Simulation summary

Calculations on a free-standing HfO₂ slab (parent phase: polar orthorhombic Pca21, orientation: (011), cation layers: 8) (P_s along c, 1 × (F⁻ on the + face, H⁺ on the − face) adsorbed per cell of area 37 Å²) with r2SCAN+rVV10 (remark: not checked against measurements) yield an interlayer relaxation between cation layers 7 and 8 relative to the bulk (numbered from the positive polar surface) of -9.8 %.
With r2SCAN+rVV10, we obtain for a free-standing Hf₀.₅Zr₀.₅O₂ slab (parent phase: polar orthorhombic Pca21, orientation: (110), cation layers: 16) (P_s along c, interleaved Hf and Zr atomic layers, nothing adsorbed) (remark: this method missed its lab check) a percent change in the distance between cation planes 7 and 8 with respect to the bulk (counting inward from each surface and averaging the two) of -0.1 % and a percent change in the distance between cation planes 8 and 9 with respect to the bulk (counting inward from each surface and averaging the two) of 0.2 %.
Calculations on a free-standing ZrO₂ slab (parent phase: polar orthorhombic Pca21, orientation: (111), cation layers: 10) (polar c axis, 46 Å² surface cell with 4 H₂O adsorbed per face and 1 H⁺ moved from the P+ face to the P− face) with r2SCAN+rVV10 (remark: not checked against measurements) yield an interlayer relaxation between cation layers 7 and 8 relative to the bulk (numbered from the positive polar surface) of 0.0 %, an interlayer relaxation between cation layers 8 and 9 relative to the bulk (numbered from the positive polar surface) of -0.1 % and an interlayer relaxation between cation layers 9 and 10 relative to the bulk (numbered from the positive polar surface) of -0.3 %.